First-principles data

Task: estimate the r2SCAN on r2SCAN+rVV10 geometries result for a surface O atom (bonded to H and Si, and to Hf of the adsorbate; 0.1 Å above the adsorbate-free surface's top heavy atom; one of 2 alike) beside intact adsorbed HfF4 on α-cristobalite SiO₂(101) with 4.9 Q³ silanols/nm² (surface coverage 0.61 nm⁻²).
Answer: atoms-in-molecules (AIM) charge on O in the ground state -1.48 e, Bader charge of O with the core hole (hole charge included) -0.86 e and range of initial-state O 1s core-level shifts among like atoms (max − min) 0.23 eV

Q: What does r²SCAN give for the vacancy-Si pair (Vac(O)–Si(Hf)) in monoclinic ordered Hf₀.₅Zr₀.₅O₂ (space group Pc, #7) (polar orthorhombic phase, alternating Hf/Zr (001) layers, charge state +2, O site coordinated by 2 Hf (2.04–2.14 Å) and 1 Zr (2.17 Å))?
A: The Bader charge on a single O atom at 3.7 Å from the defect centre is -1.31 e, the q_Bader(O) averaged over 2 atoms 4.0 Å from the defect center is -1.32 e and the Bader charge on a single O atom at 4.9 Å from the defect centre is -1.31 e.